First-principles data

formula & symmetry & case & theory & remark & surface energy [J/m²] \\
\hline
MgTl2SiTe4 & I-42m & (100) surface, 16.7 Å film & TM & doubtful: it includes the strain energy of another functional's geometry & 0.3 \\
tetragonal gadolinium oxytelluride & I4/mmm & (101)-oriented surface, 11.2 Å film & PBEsol+SOC & - & 1.0 \\
tetragonal Al$_2$Rh$_3$Mo & P4/mmm & (110)-oriented surface, 8.1 Å film & DFT-PBEsol & - & 2.5 \\
RuCu & P-6m2 & (11-20) surface, 3.9 Å film & DFT-r2SCAN & - & 2.3 \\
La5RuTe4 & I4/m & (001) surface, 9.6 Å film & DFT-HSE06 & doubtful: it includes the strain energy of another functional's geometry & 0.4 \\
tetragonal Ag$_5$Ti$_2$ & I4/mmm & (110)-oriented surface, 8.2 Å film & DFT-PBEsol & - & 1.5 \\
rhombohedral Al$_2$B$_2$P$_3$Sb & R3m & (11-20)-oriented surface, 7.3 Å film & DFT-PBEsol & - & 0.9 \\
orthorhombic NiPt$_3$Co$_4$ & Immm & (010)-oriented surface, 7.5 Å film & EAM (force field) & - & 2.5 \\
NiCu4Al2 & R3m & (11-20) surface, 4.0 Å film & DFT-r2SCAN & - & 1.7 \\
orthorhombic sodium nickel oxide & Pmmn & (100)-oriented surface, 11.2 Å film & DFT-r2SCAN & doubtful: the cells may be in different spin or electronic states, so their differences needn't come from the stated change & 1.8 \\
CrRu2 & P63/mmc & (10-10) surface, 10.7 Å film & DFT-PBEsol & - & 3.1 \\
trigonal Ba$_2$H$_3$I & P-3m1 & (11-20)-oriented surface, 4.4 Å film & DFT-HSE06 & - & 0.3 \\